{"compound": "La2Cu3Ga", "space_group": "Fmmm", "method": "r2SCAN", "Bader partial charge averaged over La sites [e]": 1.45, "Bader partial charge averaged over Cu sites [e]": -0.70, "Bader partial charge averaged over Ga sites [e]": -0.79}
{"compound": "Hf3Pd2CuAl3", "space_group": "P-62m", "method": "r2SCAN", "reflectivity (450 nm) [%]": 57, "reflectivity (550 nm) [%]": 56, "reflectivity (633 nm) [%]": 60, "reflectivity (650 nm) [%]": 59}
{"compound": "NbPdAuZn", "space_group": "P4mm", "method": "r2SCAN", "real permittivity ε′ at 633 nm": -9.6, "absorptive part ε2 of the complex permittivity for 633 nm light": 17}
{"compound": "Ba2Ag5Ga4", "space_group": "Fmmm", "method": "r2SCAN", "ρλ figure of merit along the worst transport axis [×10⁻¹⁶ Ω m²]": 22.8}
{"compound": "Pt₂Te₃", "space_group": "R3̄m", "method": "r2SCAN+rVV10", "reflectance dip wavelength [nm]": 690, "minimum reflectance of the dip [%]": 63}
{"compound": "Cs₂Sc₂PaTe₆", "space_group": "C2/m", "method": "r2SCAN+rVV10", "heat of formation [eV/atom]": -1.38}
{"compound": "KBaLaF₆", "space_group": "P6̄", "method": "r2SCAN", "Bader partial charge averaged over K sites [e]": 0.89, "Bader partial charge averaged over Ba sites [e]": 1.71, "Bader partial charge averaged over La sites [e]": 2.38, "Bader partial charge averaged over F sites [e]": -0.83}
{"compound": "Zr₂Co₂Zn", "space_group": "Immm", "method": "r2SCAN", "heat of formation [eV/atom]": -0.27}
{"compound": "Ba₇SiO₄(BO₃)₃Br", "space_group": "P6₃mc", "method": "r2SCAN", "average Bader volume of Ba [Å3]": 23.4, "average Bader volume of Si [Å3]": 2.8, "average Bader volume of B [Å3]": 1.7, "average Bader volume of O [Å3]": 15.6, "average Bader volume of Br [Å3]": 35.1}
{"compound": "Ca₂YAgAu₂In₃", "space_group": "Amm2", "method": "r2SCAN", "average Bader volume of Ca [Å3]": 13.9, "average Bader volume of Y [Å3]": 16.4, "average Bader volume of Ag [Å3]": 23.8, "average Bader volume of Au [Å3]": 31.6, "average Bader volume of In [Å3]": 26.3}
{"compound": "TiMoRe", "space_group": "Cmcm", "method": "r2SCAN", "DOS(EF) [per eV per atom]": 0.42}
{"compound": "RbNa2BeF6", "space_group": "C2/c", "method": "r2SCAN", "E_above_hull [meV atom⁻¹]": 68, "cohesive energy (E_coh) [eV/atom]": 4.02, "density [g/cm^3]": 2.33}